Computed values

r2SCAN+rVV10 run on fluorine-functionalized amorphous HfO₂ at a coverage of 6.7 F/nm², reaction MoCl5 → MoCl4* + Cl* at a full inhibitor layer of (dimethylamino)trimethylsilane (bound by SiMe3(NMe2) + F* → C2H6N* + SiC3H9F; 2.5 per nm²), surface cell area 1.19 nm² (remark: one patch of a glass that a learned potential made; the slab has a lower form) finished: transition-state Mo–O distance (reacting atoms) = 2.94 Å, transition-state Cl–Hf distance (reacting atoms) = 3.94 Å, transition-state Mo–Cl distance (reacting atoms) = 2.34 Å, transition-state O–Hf distance (reacting atoms) = 2.16 Å